1. methylated amorphous SiO2 (a model of SiOCH), with 2.8 Si-CH3 and 1.4 OH per nm², reaction ethanedithiol → C2H5S2* + H* (by S-H scission, opening one of the surface's Si-O bonds; ethanedithiol = 1,2-ethanedithiol), 1.45 nm² cell: ωB97M-V//r2SCAN+rVV10 with a CCSD(T) cluster correction (remark: r2SCAN+rVV10 missed its lab check on barriers; one patch of a glass that a learned potential made; the slab may have a lower form) apparent activation energy relative to the separated reactants 0.87 eV